compound, case, functional, remark, "adsorption energy of the intact molecule, negative when bound [eV]"
clean (0001) surface of ruthenium, "HfCl4 adsorbed on a full inhibitor layer of 2,2,6,6-tetramethyl-3,5-heptanedione (enol) (bound by Hthd → C11H19O2* + ½ H2; 1.9 per nm²), less one molecule per cell,, slab cell with a surface area of 1.57 nm²", optB88-vdW//r2SCAN+rVV10, not checked against measurements, -2.61
amorphous SiO2 with 4.1 OH per nm², "isopropanol adsorbed, 1.45 nm² cell", optB88-vdW//r2SCAN+rVV10, not checked against measurements; one patch of a glass that a learned potential made; the slab has a lower form, -1.22
clean (111) surface of copper, "tetraisopropoxohafnium adsorbed on a full inhibitor layer of acetylacetone (enol) (bound by Hacac → C5H7O2* + ½ H2; 2.7 per nm²), slab cell with a surface area of 1.48 nm²", r2SCAN+rVV10, "not checked against measurements; the inhibitors move aside, over an unknown barrier", -0.99
(0001) surface of β-Si3N4 with 6.0 OH and 6.0 NH groups per square nanometre, "HfI4 adsorbed, slab cell with a surface area of 1.50 nm²", ωB97M-V//r2SCAN+rVV10, not checked against measurements; includes a surface proton's move; the slab has a lower form, -1.88
amorphous Al2O3 with 7.2 OH per nm², "PCl3 adsorbed, 1.11 nm² cell", rev-vdW-DF2//r2SCAN+rVV10, not checked against measurements; includes a surface proton's move; one patch of a glass that a learned potential made; the slab has a lower form, -0.68
amorphous HfO2 with 6.7 OH per nm², "tetrakis(dimethylamido)hafnium adsorbed on a full inhibitor layer of 1,2,4-triazole (bound by triazole + OH* → C2H2N3* + H2O; 4.2 per nm²), 1.19 nm² cell", r2SCAN+rVV10, not checked against measurements; one patch of a glass that a learned potential made, -1.33
clean (110) surface of molybdenum, "MoCl5 adsorbed on a full inhibitor layer of C6H6 (bound by C6H6 → C6H5* + ½ H2; 2.6 per nm²), slab cell with a surface area of 1.54 nm²", optB88-vdW//r2SCAN+rVV10, "not checked against measurements; the adsorbed precursor is ionized, so this holds only at about one per cell", -1.67
bare W(110), "HfCl4 adsorbed on a full inhibitor layer of 1,3-diisopropylimidazol-2-ylidene (bound by IiPr → C9H15N2* + ½ H2; 1.3 per nm²), 1.48 nm² cell", r2SCAN+rVV10, not checked against measurements, -2.37